Simulation summary

1. A15 Nb₃Si (#223), Sb_{Si} center, 1/8 substitution: r2SCAN density of states N(E) averaged over approximately EF ± 0.4 eV 0.991 states/eV per atom
2. PdTeI (P42/mmc), Cu substituting for Pd, 1 in 8: HSE06 density of states N(E) averaged over approximately EF ± 0.4 eV 0.321 states/eV per atom
3. FeCo2S4 (I41/amd), neutral S vacancy, 28-atom cell: r²SCAN+rVV10 density of states N(E) averaged over approximately EF ± 0.4 eV 0.506 states/eV per atom, spin polarisation of the electronic states near the Fermi level -38.05 %, total magnetic moment per cell 14.76 μB, maximum local spin moment 3.288 μB
4. Ag2Cu2Al3 (R3m), Ni substituting for Cu (next to 6 Al and 6 Cu), 1 in 8: HSE06 density of states N(E) averaged over approximately EF ± 0.4 eV 0.240 states/eV per atom
5. Mg-La-Au-In compound Mg₃La₃Au₂In (#157), Al_{Mg} center, 1/9 substitution: vdW-DF3-opt2 density of states N(E) averaged over approximately EF ± 0.4 eV 0.740 states/eV per atom
6. CsKPt₂O₄ (cesium potassium platinum oxide) (#6), Sr_{Cs} center, 1/4 substitution: PBEsol (remark: doubtful: it relaxed to a cell whose proportions differ from the given one's by over 8%) density of states N(E) averaged over approximately EF ± 0.4 eV 0.522 states/eV per atom
7. Fe-Co-Al compound FeCo₆Al₅ (#12), Ga_{Al} center (site 3 of 3), 1/15 substitution: PBEsol density of states N(E) averaged over approximately EF ± 0.4 eV 0.509 states/eV per atom, spin polarisation of the electronic states near the Fermi level 14.23 %, total magnetic moment per cell 15.78 μB, maximum local spin moment 2.752 μB
8. fluorite-type PtSn₂ (#225), Nb_{Sn} center, 1/16 substitution: PBEsol density of states N(E) averaged over approximately EF ± 0.4 eV 0.397 states/eV per atom
9. TiTa₅Al₂C₄ (titanium tantalum aluminum carbide) (#164): N12 density of states N(E) averaged over approximately EF ± 0.4 eV 0.253 states/eV per atom
10. W-Al compound WAl₅ (#182), Pd_{Al} center (site 3 of 3), 1/30 substitution: HSE06 (remark: doubtful: the average over energy may be far from the value at the Fermi level itself, and can even change the other way) density of states N(E) averaged over approximately EF ± 0.4 eV 0.163 states/eV per atom
11. La-Pd-Au-In compound LaPdAuIn (#160), Cd_{Au} center, 1/8 substitution: SOGGA density of states N(E) averaged over approximately EF ± 0.4 eV 0.555 states/eV per atom
12. Mn2Ni3Ge (R-3m), Sb substituting for Ge, 1 in 4: PBEsol density of states N(E) averaged over approximately EF ± 0.4 eV 0.687 states/eV per atom, spin polarisation of the electronic states near the Fermi level -22.83 %, total magnetic moment per cell 33 μB, maximum local spin moment 3.583 μB
13. Sc₄Hf₃ZrN₈ (scandium hafnium zirconium nitride) (#166), Va_{Sc}⁰ center (site 2 of 2), calculated in a cell of 32 atoms: r2SCAN density of states N(E) averaged over approximately EF ± 0.4 eV 0.183 states/eV per atom
14. MgPd3Au3 (P63/m), Ag substituting for Pd, 1 in 12: HSE06 density of states N(E) averaged over approximately EF ± 0.4 eV 0.247 states/eV per atom
15. W2MoSi5C8 (R3m), N substituting for C (site 7 of 8), 12.5% N: PBEsol density of states N(E) averaged over approximately EF ± 0.4 eV 0.397 states/eV per atom
16. Pt₃S₄Te₂ (#12), Va_{S}⁰ center, calculated in a cell of 27 atoms: rVV10 density of states N(E) averaged over approximately EF ± 0.4 eV 0.305 states/eV per atom